| Formula | System | Method | Remark | Lowest of the three He vibrational frequencies with host atoms fixed [1/cm] | ν2 of He (fixed host, ν1 ≤ ν2 ≤ ν3) [1/cm] | Highest of the three normal-mode frequencies of helium in a rigid host [1/cm] |
|---|---|---|---|---|---|---|
| an extra He atom in amorphous Ta36Si14N50 | in one cell, at the highest saddle of the easiest endless path, with nearby atoms Ta 1.88, N 1.96, N 1.97, N 1.99, N 2.16, Ta 2.29, Ta 2.41 Å away | r²SCAN | a learned potential made the glass; no mode is imaginary here, as the unstable one also moves the host | 109 | 887 | 968 |